{"compound": "La₂PdCu₃Ge₄", "space_group": "P4̄m2", "method": "SOGGA", "mean density of states in a window of roughly ±0.4 eV centred on EF [states/eV per atom]": 0.430}
{"compound": "Sc₂Co₃Si", "space_group": "P6₃/mmc", "method": "DFT-LDA", "mean density of states in a window of roughly ±0.4 eV centred on EF [states/eV per atom]": 0.990}
{"compound": "HfCo₅", "space_group": "F4̄3m", "system": "neutral Hf vacancy, 24-atom host supercell", "method": "r²SCAN", "mean density of states in a window of roughly ±0.4 eV centred on EF [states/eV per atom]": 1.029, "spin polarisation of the electronic states near the Fermi level [%]": -65.22, "cell spin magnetic moment [μB]": 33.04, "maximum local spin moment [μB]": 2.026}
{"compound": "Sc₄ZnN₃", "space_group": "P6₃/mmc", "system": "Fe incorporated on the Zn sublattice, x_Fe = 16.7%", "method": "r2SCAN+rVV10", "mean density of states in a window of roughly ±0.4 eV centred on EF [states/eV per atom]": 0.344, "spin polarisation of the electronic states near the Fermi level [%]": -24.73, "cell spin magnetic moment [μB]": 2.987, "maximum local spin moment [μB]": 2.993}
{"compound": "CoNb₃S₆", "space_group": "P6₃22", "system": "Cu incorporated on the Co sublattice, site fraction 1/4", "method": "HSE", "mean density of states in a window of roughly ±0.4 eV centred on EF [states/eV per atom]": 0.206}
{"compound": "Ca₂AgCu₃P₄", "space_group": "P4̄m2", "method": "PBEsol+D3(BJ)", "mean density of states in a window of roughly ±0.4 eV centred on EF [states/eV per atom]": 0.286}
{"compound": "FeSi-type PtAl", "system": "Pd incorporated on the Al sublattice, site fraction 1/16", "method": "HLE17", "mean density of states in a window of roughly ±0.4 eV centred on EF [states/eV per atom]": 0.318}
{"compound": "Ni₃Ge₂", "space_group": "P2/c", "system": "Ga incorporated on the Ge sublattice (6-fold site), site fraction 1/12", "method": "GGA-PBEsol", "mean density of states in a window of roughly ±0.4 eV centred on EF [states/eV per atom]": 0.496}